First-principles data

Within r2SCAN+rVV10, SrSn2Cl6 (space group Pnma) is found to have a net moment of 0.00 μB per atom. Within r2SCAN, of the electrons alone, at long wavelengths, ZnBe(SeCN)4 (space group I-4) is found to have a refractive index of 1.852 and a birefringence of 0.043. NaZnFe2O4 (space group R-3m) was studied in r2SCAN, where its density equals 5.39 g/cm³, its energy above competing phases equals 87 meV/atom, its cohesive energy equals 4.48 eV/atom and its states at Fermi level equals 0.20 per eV per atom. LuOs2Si2 (space group I4/mmm) was studied in PBEsol, where its volume equals 16.1 Å³ per atom. CsLuO2 (space group I-42d) was studied in HSE06, on the structure from r2SCAN, where its electronic permittivity in HSE06 equals 3.00. Within r2SCAN+rVV10, Tl3InCl4 (space group Im-3m) is found to have a net moment of 0.00 μB per atom. Within r2SCAN, RbClO4 (space group Pnma) is found to have a net moment of 0.00 μB per atom. divanadium hydride (space group P4_2/nnm) (temperature: 800) was studied in PET-MAD, by heating in classical dynamics, where its temperature of its mean structure's first change of symmetry in dynamics under a universal potential equals 275 K. Within r2SCAN, on the structure from r2SCAN, Na3Br3(ClO2)2 (space group C2/m) is found to have an electronic permittivity in r2SCAN of 3.01. Tl4Al3Ge3O12Cl (space group P-43n) was studied in r2SCAN, where its net moment equals 0.00 μB per atom. Within r2SCAN, CaYGa2Si2 (space group P-6m2) is found to have an energy of formation of -0.60 eV per atom. AuScS2 (space group R-3m) was studied in r2SCAN, of the electrons alone, at long wavelengths, where its birefringence equals 0.380 and its refractive index equals 2.699. Sr3As8P6 (space group P2_1/c) was studied in r2SCAN+rVV10, where its volume equals 24.8 Å³ per atom. Within r2SCAN+rVV10, TlBiF4 (space group R-3m) is found to have an energy of formation of -2.38 eV per atom. Within r2SCAN+D4, Bi2HgO4 (space group C2/m) is found to have a lowest optical vibration at Γ of 57 cm⁻¹ and a highest vibration at Γ, with the longitudinal shift of 649 cm⁻¹. KBa2NH2 (space group R-3m) was studied in r2SCAN, where its change of the mean refractive index with pressure equals 25.36 10⁻³ per GPa, its largest stress-optic coefficient equals 76.68 per TPa, its largest acousto-optic figure of merit for longitudinal sound equals 50.58 10⁻¹⁵ s³/kg and its largest Brillouin figure n⁷p²/ρv equals 892.9 10⁻⁹ m² s/kg.